Calculated properties

Q: What does LAK on r2SCAN geometries give for an O atom (bonded to 3 Ga; 3.94 Å from the defect) at an O vacancy (charge +2; the missing O was bonded to 1 In and 2 Ga; nearest metals Ga at 2.1 Å, In at 2.3 Å, Ga at 2.4 Å, Ga at 3.0 Å and In at 3.5 Å) in non-crystalline In-Ga oxide of metal composition In:Ga = 1:1 (remark: such values missed their lab check; a learned potential made the glass)?
A: The ¹⁷O QCC (C_Q) is 4.30 MHz.

Q: What does LAK on r2SCAN geometries give for an O atom (bonded to 1 In and 3 Zn; 3.42 Å from the defect) at an O vacancy with two H 4.1 and 4.2 Å away (charge 0; as two H on metals; the missing O was bonded to 4 In; the metals nearest to the vacant site are In at 2.3 Å, In at 2.6 Å, In at 2.6 Å, In at 2.8 Å and Zn at 3.0 Å) in non-crystalline In-Zn oxide of metal composition In:Zn = 1:2 (remark: such values missed their lab check; a learned potential made the glass)?
A: The ¹⁷O QCC (C_Q) is 1.64 MHz.

Q: What does HSE06 on r2SCAN geometries give for an O atom (bonded to 4 Zn; 3.07 Å from the defect) at interstitial H (charge -1; as a hydroxyl; nearest metals Zn at 2.4 Å, Zn at 2.4 Å, Zn at 2.4 Å, Zn at 2.6 Å and Zn at 2.7 Å) in non-crystalline In-Zn oxide of metal composition In:Zn = 1:5 (remark: such values missed their lab check; a learned potential made the glass; metals trap two of the electrons, and in HSE06 such forms are almost never as stable as charge +1; includes a lasting rearrangement of the glass)?
A: The ¹⁷O QCC (C_Q) is 1.31 MHz.

Q: What does r2SCAN with semicore states give for an O atom (bonded to 3 Ga at 1.84 to 1.93 Å) in amorphous Ga-Zn oxide (Ga:Zn = 1:1) (defect-free, quenched sample 4) (remark: such values missed their lab check; a learned potential made the glass)?
A: The ¹⁷O QCC (C_Q) is 6.07 MHz.

Task: estimate the r2SCAN result for an O atom (bonded to 3 In; to 4 In without the defect; 2.70 Å from the defect) at an O vacancy holding two H (charge +2; as one H on metal and a hydroxyl; the missing O was bonded to 2 In and 1 Zn; nearest metals Zn at 1.9 Å, In at 2.3 Å, In at 2.5 Å, Zn at 2.7 Å and In at 3.4 Å) in amorphous In-Zn oxide (In:Zn = 5:1) (remark: such values missed their lab check; a learned potential made the glass).
Answer: ¹⁷O QCC (C_Q) 5.70 MHz and EFG asymmetry parameter η 0.24

Task: estimate the r2SCAN result for an O atom (bonded to 2 In and 1 Ga; 3.63 Å from the defect) at an O vacancy (charge +2; the missing O was bonded to 4 In; nearest metals In at 2.2 Å, In at 2.4 Å, In at 2.5 Å, In at 2.5 Å and In at 3.0 Å) in amorphous In-Ga-Zn oxide (In:Ga:Zn = 3:2:1) (remark: such values missed their lab check; a learned potential made the glass; the sign means little, as η is near 1).
Answer: ¹⁷O QCC (C_Q) 5.37 MHz and EFG asymmetry parameter η 0.91

Q: What does r2SCAN give for an O atom (bonded to 1 In and 2 Zn; 3.78 Å from the defect) at interstitial H (charge +1; as a hydroxyl; nearest metals Zn at 2.3 Å, In at 2.6 Å, In at 2.7 Å, In at 2.7 Å and In at 2.8 Å) in non-crystalline In-Zn oxide of metal composition In:Zn = 2:1 (remark: such values missed their lab check; a learned potential made the glass; the structure isn't a minimum in HSE06)?
A: The ¹⁷O QCC (C_Q) is 4.48 MHz and the EFG asymmetry parameter η is 0.17.

Task: estimate the HSE06 on r2SCAN geometries result for an O atom (bonded to 3 Ga; 2.68 Å from the defect) at two interstitial H from a split H2 (charge 0; as one H on metal and a hydroxyl; the metals nearest to either H are Zn at 1.7 Å, Zn at 1.7 Å, Zn at 2.3 Å, Ga at 2.4 Å and Ga at 2.6 Å) in a-InGaZnO₄ at a low density of 5.53 g/cm³ (remark: such values missed their lab check; a learned potential made the glass).
Answer: ¹⁷O QCC (C_Q) 4.47 MHz

Q: What does r2SCAN give for an O atom (bonded to 3 In and 1 Zn; 3.12 Å from the defect) at an O vacancy (charge +2; the missing O was bonded to 1 In and 3 Zn; nearest metals Zn at 2.1 Å, Zn at 2.1 Å, In at 2.5 Å, Zn at 2.8 Å and In at 3.3 Å) in amorphous In-Zn oxide (In:Zn = 1:3) (remark: such values missed their lab check; a learned potential made the glass)?
A: The ¹⁷O QCC (C_Q) is 2.32 MHz and the EFG asymmetry parameter η is 0.54.

Task: estimate the HSE06 on r2SCAN geometries result for an O atom (bonded to 3 Ga; 3.27 Å from the defect) at interstitial H (charge +1; as a hydroxyl; nearest metals Ga at 2.5 Å, Ga at 2.5 Å, Ga at 2.8 Å, Ga at 2.9 Å and Ga at 3.2 Å) in amorphous Ga₂O₃ (remark: such values missed their lab check; a learned potential made the glass; includes a lasting rearrangement of the glass).
Answer: ¹⁷O QCC (C_Q) -5.20 MHz

Q: What does HSE06 on r2SCAN geometries give for an O atom (bonded to 2 In and 2 Ga; 3.45 Å from the defect) at interstitial H (charge -1; as a hydroxyl; nearest metals In at 2.5 Å, Ga at 2.7 Å, In at 2.8 Å, In at 2.8 Å and In at 3.1 Å) in amorphous In-Ga oxide (In:Ga = 3:1) (remark: such values missed their lab check; a learned potential made the glass; metals trap two of the electrons, and in HSE06 such forms are almost never as stable as charge +1)?
A: The ¹⁷O QCC (C_Q) is 1.68 MHz.

Task: estimate the r2SCAN result for an O atom (bonded to 2 Ga and 1 Zn; 3.26 Å from the defect) at an O vacancy (charge 0; the missing O was bonded to 1 In, 1 Ga and 2 Zn; nearest metals In at 1.6 Å, Ga at 1.9 Å, Zn at 2.1 Å, Zn at 2.1 Å and Zn at 3.5 Å) in amorphous indium gallium zinc oxide with an atomic ratio of In:Ga:Zn = 1:3:6 (remark: such values missed their lab check; a learned potential made the glass).
Answer: ¹⁷O QCC (C_Q) 4.14 MHz and EFG asymmetry parameter η 0.78